| crystal | system | method | remark | isotropic ⁶¹Ni hyperfine coupling a [MHz] |
|---|---|---|---|---|
| zinc-blende boron nitride | nickel substituting for boron, charge 0, spin 3/2, about Td symmetry, nucleus: Ni with 4 N at 1.79 Å, part of the defect and with the most spin | r²SCAN on HSE06 geometries | transition-metal guests' couplings missed their lab check; much of the isotropic part may be the PAW potential's error; the orbital term is left out, and may be large | 44.3 |
| w-aluminum nitride | nickel substituting for aluminum, charge +1, spin 1, about C3v symmetry, nucleus: Ni with 4 N at 1.89 to 1.93 Å, part of the defect and with the most spin | r²SCAN on HSE06 geometries | transition-metal guests' couplings missed their lab check; may be spin-contaminated; much of the isotropic part may be the PAW potential's error; the orbital term is left out, and may be large | 44.8 |